Simulation summary

## Pd3Tl2Se2 [#166]
PBEsol+DMFT results
largest lasting moment of a d shell in the paramagnet: 0.037 μB
largest instantaneous moment of a d shell: 0.774 μB
mass enhancement of the quasiparticles: 1.046